Computed values

clean monoclinic HfO2(001) slab, Cl atom (bonded to Ti; one of 2 alike) of intact adsorbed TiCl4, adsorption density 0.95 nm⁻² by r2SCAN on r2SCAN+rVV10 geometries (remark: the surface is metastable, as it has a lower form; at best metastable, as a reacted form is lower) => ground-state q_Bader(Cl) -0.53 e, Bader charge on core-ionised Cl, counting the hole's positive charge 0.11 e, extra electrons in the adsorbate's Bader volumes with the core hole relative to the ground state (overestimate of charge transfer) 0.24, spread of the Cl 2p3/2 initial-state shifts across like atoms (highest minus lowest) 0.27 eV
amorphous In-Ga-O with In:Ga = 1:5, mean spectrum of 8 random O atoms, non-defective cell, melt-quench realization 4, spectrum broadened by 1 eV, photon energies calibrated using the experimental ZnO peak by r2SCAN with a full core hole (remark: such values missed their lab check; a learned potential made the glass) => onset energy of the oxygen K-edge NEXAFS spectrum at the 0.25 Mb level 532.61 eV, center of gravity of the O K-edge absorption from 528 to 548 eV 538.96 eV, O K-edge XANES peak energy (peak 1 of 2) 534.4 eV, position of the 2nd of 2 oxygen K-edge absorption peaks 539.8 eV
monoclinic ZrO2 [P2_1/c, monoclinic], Ni dopant on a Zr site (NiZr), charge -1, spin 1/2, about C1 symmetry, nucleus: O with 1 Ni at 2.00 Å and 3 Zr at 2.18 to 2.30 Å, 2.0 Å from the atom with the most spin by HSE06 => ¹⁷O isotropic hyperfine coupling constant -2.77 MHz, A_dip(¹⁷O) (A∥ = A_iso + 2A_dip) 5.94 MHz, ¹⁷O CQ -3.96 MHz, η 0.15, atomic spin population (Voronoi partitioning) -0.040 electrons, local p-channel spin population (PAW-sphere projection) -0.035 electrons
p(2×2)-O/Ir(111) (0.25 ML, fcc hollow), C atom (bonded to 3 C, and to O of the surface) of intact adsorbed (1,3-cyclohexadiene)(methylcyclopentadienyl)iridium, adsorption density 0.98 nm⁻² by RPBE ΔSCF on r2SCAN+rVV10 geometries (remark: not checked against measurements; partly dissociated, with a bond stretched by over 18%; a bond of the surface opens) => core-level C 1s binding-energy shift (relative to C bonded to 3 C and Ir in gaseous Ir(MeCp)(chd), after adding the adsorbate-free surface's work function) 0.56 eV
decomposition of *CH3OH to *CH3 and *OH on PF3-modified Rh(111) (PF3 coverage 3.0 nm⁻²), slab area 1.01 × 10⁻¹⁴ cm² per cell by RPBE//rev-vdW-DF2 => barrier height from the adsorbed reactant to the transition state 1.94 eV, reverse Ea relative to isolated adsorbed products 1.61 eV, energy of the activated complex relative to the reactant in the gas phase 1.92 eV, ΔΔE_TS (covered − clean, each vs. gas phase) -0.05 eV
amorphous In-Ga-O with In:Ga = 2:1, O atom (neighbours Ga at 1.88 Å (which has 5 O), In at 2.06 Å (5 O), In at 2.29 Å (6 O), In at 2.39 Å (6 O); 2.56 Å from the defect) at interstitial H (charge -1; as H on metal; nearest metals In at 1.7 Å, Ga at 2.6 Å, In at 2.8 Å, In at 3.0 Å and In at 3.4 Å) by HSE06 on r2SCAN geometries (remark: such values missed their lab check; a learned potential made the glass; usually not the lowest form at this charge; includes a lasting rearrangement of the glass; the sign means little, as η is near 1) => C_Q(¹⁷O) -3.08 MHz, quadrupole asymmetry parameter η 0.98
h-BN [P63/mmc], B on N's site next to C on N's site, at the measured lattice, charge 0, spin 1/2, about C1 symmetry, nucleus: B with 2 N at 1.44 to 1.48 Å and 1 B at 1.76 Å, 1.76 Å from the atom with the most spin by r2SCAN on HSE06 geometries => CQ(¹¹B) 3.32 MHz, atomic spin population (Voronoi partitioning) 0.107 electrons
the gas-phase protolysis Pt(NH2)3F3 + NH3 → Pt(NH2)4F2 + HF by ωB97M-V//ωB97X-D3(BJ) (remark: this method missed its lab check on activation energies; spin-contaminated; part of the path wasn't followed, so the barrier may be higher) => enthalpy of the singlet transition state relative to the separated reactants at 298 K 55.9 kJ mol⁻¹
am-Al2O3 with a surface F concentration of 7.2 at./nm², O atom (bonded to C, and to Al of the surface) of intact adsorbed W(CO)6, adsorption density 0.90 nm⁻² by r2SCAN+rVV10 (remark: one small patch, and a learned potential made the glass; the surface is metastable, as it has a lower form) => r(O-C) 1.17 Å, length of the O-Al bond to the substrate 2.05 Å, height z (z = 0 at the top heavy atom of the adsorbate-free surface) 0.1 Å
A-type La2O3, Co dopant on a La site (CoLa), overall spin moment 3 μB when the defect charge is -1, 2 μB when it is -2, metastable arrangement when it is -2 by r2SCAN (remark: it has rearranged away from the named sites; such energies were too low in their lab check) => vertical optical ionization energy, electron to the conduction band, initial charge state -2 2.48 eV
clean (-111)-oriented slab of monoclinic ZrO2, reaction Zr* + 4 CF3COOH(g) → Zr vacancy holding 4 H + Zr(CF3COO)4(g) at a top Zr atom (originally bonded to 6 O), periodic surface cell, 1.33 nm² in area by rev-vdW-DF2//r2SCAN+rVV10 (remark: r2SCAN+rVV10 missed its lab check on which materials etch) => overall energy of reaction per atom etched -1.40 eV
cleavage reaction N2H4(a) → 2 NH2(a) on the CO-covered Ru(0001) facet (9.8 CO per square nanometre), slab area 1.02 × 10⁻¹⁴ cm² per cell by optB88-vdW//rev-vdW-DF2 (remark: the same calculation in rev-vdW-DF2 missed its lab check on clean surfaces' barriers) => barrier height from the adsorbed reactant to the transition state 0.74 eV, reverse Ea relative to isolated adsorbed products 1.84 eV, ΔΔE_TS (covered − clean, each vs. gas phase) -0.06 eV
amorphous solid Ru54Si36O10, generated by melt quenching by PBEsol (remark: its elements have begun to separate, so it may depend on the cell's size; a learned potential made the glass) => density of states at the Fermi level 0.60 states/(eV atom)
dissociation of adsorbed CH3N(CH)CH2CN(CH)CH3 into adsorbed CH3N(C)CH2CN(CH)CH3 and H on Co(0001) by harmonic transition-state theory on RPBE//rev-vdW-DF2 (remark: the program warned about an electronic state) => lg(k_fwd/s⁻¹) at 200 °C 12.9, lg(k_fwd/s⁻¹) at 300 °C 13.1, lg(k_fwd/s⁻¹) at 400 °C 13.1, log₁₀(k_−1/s⁻¹), reverse step, per site with θ = 1 for each reacting adsorbate, T = 300 °C 7.1
oxidation of the Si–C bond in low-k OSG (modeled as a Si(OSiH3)(OH)2-CH3 cluster) by H2O2 in water, 3 extra explicit H2O, [etchant] = 1 M, multistep oxidation pathway by ωB97M-V/C-PCM//B3LYP-D4 (remark: this method missed its lab check; probably too high, as this functional overestimates saddles with a long O-O bond) => Gibbs energy of the second transition state relative to the separated reactants (C-O forms, Si-C breaks and O-O breaks, 25 °C) 172.1 kJ/mol
amorphous In-Ga-Zn-O (In:Ga:Zn = 1:1:4), O atom (bonded to 1 In, 1 Ga and 2 Zn; 3.05 Å from the defect) at an O vacancy with one H 3.0 Å away (charge -1; as H on metal; the missing O was bonded to 1 In and 2 Zn; the metals nearest to the vacant site are In at 1.5 Å, Zn at 1.7 Å, Zn at 2.6 Å, Ga at 3.1 Å and Zn at 3.1 Å) by LAK on r2SCAN geometries (remark: such values missed their lab check; a learned potential made the glass; metals trap two of the electrons, and in HSE06 such forms are almost never as stable as charge +1) => C_Q(¹⁷O) -2.02 MHz